DFT results

a-Si3N4 slab terminated by NH2 (4.3 nm⁻²) and NH (4.3 nm⁻²), reaction [C2H3O2]* + MoO2(acac)2 → acac* + [C2H3O2]MoO2(acac) (MoO2(acac)2 = bis(acetylacetonato)dioxomolybdenum) at a full inhibitor layer of acetic acid (bound by AcOH + NH2* → C2H3O2* + NH3; 4.3 per nm²), less one molecule per cell,, cell footprint 1.16 nm²
functional: HSE06-D3(BJ)//r²SCAN+rVV10
remark: not checked against measurements; a higher saddle may lie on the way; a structure isn't fully relaxed; crowded by its periodic images; from a constrained structure, not a true saddle; its edge-sharing tetrahedra may be unusually reactive; one patch of a glass that a learned potential made; the slab has a lower form
activation barrier relative to the adsorbed state: 3.69 eV

a-SiO2 with 4.1 OH/nm², reaction OH* + aniline → NHPh* + H2O (surface group's replacement), cell cross-section 1.45 nm² parallel to the surface
functional: HSE06-D3(BJ)//r²SCAN+rVV10
remark: not checked against measurements; a higher saddle may lie on the way; one patch of a glass that a learned potential made
Ea from the adsorbed state: 1.67 eV
apparent barrier referenced to separated reactants: 0.51 eV
reverse reaction barrier relative to the adsorbed product state: 0.73 eV
overall barrier height, largest energy difference between any state and a later, higher one, counting desorption: 1.67 eV

bare Si(100)-p(2×2) buckled-dimer surface, etch step CF4(g) → CF3 (on 1 Si) + F (on 1 Si) (CF4 breaking its C-F bond), simulation cell with a 1.18 nm² cross-section parallel to the surface
functional: HSE06-D3(BJ)//r²SCAN+rVV10
remark: not checked against measurements; a lower path may exist
Ea from the adsorbed state: 1.48 eV
energy of the TS referenced to the separated reactants: 1.32 eV
reverse barrier: 4.11 eV
effective barrier, defined as the largest rise from any state to a later state: 1.48 eV

clean platinum (111) surface, reaction RuCp2 → C10H9Ru* + H* (by C-H scission; RuCp2 = bis(cyclopentadienyl)ruthenium), cell footprint 1.07 nm²
functional: r²SCAN+rVV10
remark: this method missed its lab check on barriers; a higher saddle may lie on the way; crowded by its periodic images; its electronic state is in doubt; the adsorbed molecule has a nearly broken bond
activation barrier relative to the adsorbed state: 0.81 eV

clean (100) surface of Si0.5Ge0.5 with p(2×2) ordering of buckled dimers, reaction SiHCl3 → SiHCl2* + Cl*, cell footprint 1.22 nm²
functional: rev-vdW-DF2//r²SCAN+rVV10
remark: r2SCAN+rVV10 missed its lab check on barriers; a lower path may exist; one random arrangement of the alloy
activation barrier relative to the adsorbed state: 0.35 eV
transition-state energy referenced to the reactants at infinite separation: -0.05 eV

clean copper (111) surface, reaction BuCCH → C6H9* + H* (by C-H scission; BuCCH = 1-hexyne), cell footprint 0.88 nm²
functional: r²SCAN+rVV10
remark: this method missed its lab check on barriers
activation barrier relative to the adsorbed state: 1.60 eV
transition-state energy referenced to the reactants at infinite separation: -0.44 eV

hydroxylated bixbyite In2O3(111) with 3.4×10¹⁴ cm⁻² bridging OH groups, reaction O-H* + Sn(NMe2)4 → O-Sn(NMe2)3* + HNMe2 (first ligand exchange), cell cross-section 1.78 nm² parallel to the surface
functional: r²SCAN+rVV10
remark: this method missed its lab check on barriers; a barrierless path may exist
Ea from the adsorbed state: 0.21 eV
apparent barrier referenced to separated reactants: -1.83 eV
reverse reaction barrier relative to the adsorbed product state: 0.63 eV
overall barrier height, largest energy difference between any state and a later, higher one, counting desorption: 0.39 eV

a-Al2O3 (7.2 OH/nm²), reaction PH2(tBu) → C4H10P* + H* (by P-H scission, with the H going to the surface's O; PH2(tBu) = (tert-butyl)phosphine), cell footprint 1.11 nm²
functional: ωB97M-V//r²SCAN+rVV10
remark: r2SCAN+rVV10 missed its lab check on barriers; a lower path may exist; one patch of a glass that a learned potential made; the slab has a lower form
activation barrier relative to the adsorbed state: 1.92 eV
transition-state energy referenced to the reactants at infinite separation: 0.97 eV

native oxide of molybdenum, modeled as amorphous MoO3 with 4.1 OH per nm², reaction O-H* + MoO2Br2 → O-MoOBr2(OH)*, cell footprint 1.46 nm²
functional: rev-vdW-DF2//r²SCAN+rVV10
remark: r2SCAN+rVV10 missed its lab check on barriers; from a constrained structure, not a true saddle; one patch of a glass that a learned potential made
activation barrier relative to the adsorbed state: 0.49 eV
transition-state energy referenced to the reactants at infinite separation: -0.30 eV

hydroxylated monoclinic HfO2(-111), with 2.3 terminal OH and 2.3 bridging OH per nm², reaction O-Hf(NEtMe)3* + H2O → O-Hf(NEtMe)2(OH)* + HNEtMe (co-reactant's ligand exchange; following O-H* + Hf(NEtMe)4 → O-Hf(NEtMe)3* + HNEtMe; the grafted Hf is bonded to two O of the surface), 1.31 nm² cell
functional: ωB97M-V//r²SCAN+rVV10
remark: r2SCAN+rVV10 missed its lab check on barriers; a higher saddle may lie on the way; the barrier may be largely the molecule's release from another site
Ea from the adsorbed state: 1.31 eV
apparent barrier referenced to separated reactants: -0.02 eV
reverse reaction barrier relative to the adsorbed product state: 0.76 eV

clean TiN(100) surface, reaction APTES → C9H22NO3Si* + H* (by C-H scission, with the H going to the surface's N; APTES = (3-aminopropyl)triethoxysilane), cell footprint 1.16 nm²
functional: RPBE//r²SCAN+rVV10
remark: r2SCAN+rVV10 missed its lab check on barriers; crowded by its periodic images
activation barrier relative to the adsorbed state: 1.59 eV
transition-state energy referenced to the reactants at infinite separation: 2.28 eV

hydroxylated monoclinic ZrO2 (-111) surface with a bridging OH density of 4.5 nm⁻², reaction O-H* + Ru(dmpd)2 → O-Ru(dmpd)* + Hdmpd (Ru(dmpd)2 = bis(2,4-dimethylpentadienyl)ruthenium), cell footprint 1.33 nm²
functional: rev-vdW-DF2//r²SCAN+rVV10
remark: r2SCAN+rVV10 missed its lab check on barriers
activation barrier relative to the adsorbed state: 1.28 eV
transition-state energy referenced to the reactants at infinite separation: 0.41 eV

clean iridium (111) surface, reaction Ru(tmm)(CO)3 → Ru(tmm)(CO)2* + CO* (Ru(tmm)(CO)3 = tricarbonyl(trimethylenemethane)ruthenium), cell footprint 1.02 nm²
functional: rev-vdW-DF2//r²SCAN+rVV10
remark: r2SCAN+rVV10 missed its lab check on barriers; the adsorbed molecule has a nearly broken bond
activation barrier relative to the adsorbed state: 0.45 eV

Ge(111), with one H on each top Ge atom, etch step (*Ge)3GeH + H2O(g) + H2O(g) → (*Ge)2GeH(OH) + *GeH + H2O(g) (H2O breaking the Ge-Ge back bond, with a second H2O as the proton's relay), 1.25 nm² cell
functional: r²SCAN+rVV10
remark: this method missed its lab check on barriers
Ea (from the adsorbed state): 2.55 eV
ΔE‡ measured from the separated reactants: 2.01 eV
activation energy of the reverse reaction starting from the adsorbed products: 1.39 eV
overall activation barrier including desorption (largest uphill energy difference from any state to a later one): 2.55 eV

adsorbate-free Si0.25Ge0.75(001)-(2×1), reaction Si2H6(g) → Si2H5* + H* (dissociative adsorption) at the two atoms of one dimer (bare Si and bare Si), cell cross-section 2.51 nm² parallel to the surface
functional: RPBE//r²SCAN+rVV10
remark: r2SCAN+rVV10 missed its lab check on barriers; one random arrangement of the alloy
Ea from the adsorbed state: 0.18 eV
apparent barrier referenced to separated reactants: 0.30 eV
reverse barrier: 1.83 eV
energetic span of the reaction path (largest rise from any state to a later one): 0.30 eV

AlN(0001) with 3/4 ML NH2 and 1/4 ML NH3 on the top-layer Al atoms, reaction N-H* + MoCp2H2 → N-MoH2(C5H5)* + CpH (MoCp2H2 = bis(cyclopentadienyl)dihydridomolybdenum), cell footprint 1.00 nm²
functional: HSE06-D3(BJ)//r²SCAN+rVV10
remark: r2SCAN+rVV10 missed its lab check on barriers; the polar slab has an unscreened field
activation barrier relative to the adsorbed state: 3.48 eV
transition-state energy referenced to the reactants at infinite separation: 2.74 eV

diamond(111), with one H on each top C atom, reaction C-H* + SiMe3(NMe2) → C-SiMe3* + HNMe2 (ligand exchange on a hydrogen-ended surface), cell cross-section 0.88 nm² parallel to the surface
functional: rev-vdW-DF2//r²SCAN+rVV10
remark: not checked against measurements; a structure isn't fully relaxed
Ea from the adsorbed state: 3.87 eV
apparent barrier referenced to separated reactants: 3.43 eV
reverse reaction barrier relative to the adsorbed product state: 2.34 eV
overall barrier height, largest energy difference between any state and a later, higher one, counting desorption: 3.87 eV

bare Si(001)-2×1 surface with one C atom buried just below the reaction site, reaction PH3(g) → PH2* + H* (dissociative adsorption) at the two atoms of one dimer (bare Si and bare Si), cell cross-section 2.36 nm² parallel to the surface
functional: RPBE//r²SCAN+rVV10
remark: r2SCAN+rVV10 missed its lab check on barriers; the adsorbed state is at another site
Ea from the adsorbed state: 0.69 eV

pristine anatase TiO2(101), reaction HfCl3* → HfCl2* + Cl* (further dissociation; following HfCl4 → HfCl3* + Cl*; the grafted Hf is bonded to three O of the surface), cell cross-section 1.16 nm² parallel to the surface
functional: ωB97M-V//r²SCAN+rVV10
remark: not checked against measurements
Ea: 0.11 eV
reverse barrier: 0.00 eV

HfF4 (100) surface, ligand transfer F* + SiCl2(CH3)2 → Cl* + SiFCl(CH3)2, which hands Cl to a top Hf atom (originally bonded to 6 F), simulation cell with a 1.52 nm² cross-section parallel to the surface
functional: r²SCAN+rVV10
remark: this method missed its lab check on barriers
Ea from the adsorbed state: 1.01 eV
energy of the TS referenced to the separated reactants: 0.05 eV
activation energy of the reverse reaction, measured from the adsorbed products: 0.99 eV
maximum energy climb along the path through desorption, from any state to a later one: 1.01 eV

H-covered InP(001)-2×2, reaction GaCH3(g) + H* → GaH(CH3)* (insertion in a surface bond) at a surface P atom, one H on each dimer, 1.39 nm² cell
functional: r²SCAN+rVV10
remark: not checked against measurements
Ea from the adsorbed state: 0.34 eV
apparent barrier referenced to separated reactants: -0.47 eV
reverse barrier: 1.31 eV

clean Cu2O(111) surface, ligand transfer O* + SF4 → O-SF3* + F*, which hands F to a top Cu atom (originally bonded to 1 O), simulation cell with a 1.24 nm² cross-section parallel to the surface
functional: rev-vdW-DF2//r²SCAN+rVV10
remark: not checked against measurements; a barrierless path may exist; much of the barrier may be the way back from a partly reacted state
Ea from the adsorbed state: 0.67 eV
energy of the TS referenced to the separated reactants: -0.18 eV